Calculated properties

Crystal	Symmetry	Case	Theory	Remark	Result	lab value
K2ZnF2Cl2	I4/mmm	-	rVV10	-	conduction-band effective mass 0.48 mₑ	-
Cu3Ni3Sn2	No. 166	-	GGA-PBE	-	formation energy -0.06 eV per atom	-
NaBiSSe	I41md	-0.5% biaxial strain in the (110) plane	GGA-PBEsol	doubtful: the k-points may have missed a band edge, or a crossing of bands	computed bandgap energy 0.63 eV	-
O6SnSr2Ti	No. 123	-	GGA-PBEsol	doubtful: it includes the strain energy of another functional's geometry	formation energy -2.75 eV per atom	-
β-Si3N4	P63/m	+3% biaxial strain in the (11-20) plane, other dimensions held	LDA	-	conduction-band effective mass 0.49 mₑ	Si3N4 (amorphous): electron mass 0.5 m_e (film, approximate value)
Mo3Ni2RuSi3	No. 156	-	WC	-	D(E) averaged from about 0.2 eV below to about 0.2 eV above EF 0.306 states/eV per atom	-
ordered Mg0.5Zn0.5O	No. 156	-	HSEsol	-	computed bandgap energy 3.41 eV	Mg0.5Zn0.5O (alloy): band gap 4.5 eV (film, metastable solid solution)
ordered Sn0.2Si0.8	No. 8	ε_biax = +1% in the (010) plane, all other strains zero	GLLB-SC	doubtful: the k-points may have missed a band edge, or a crossing of bands	computed bandgap energy 0.61 eV	-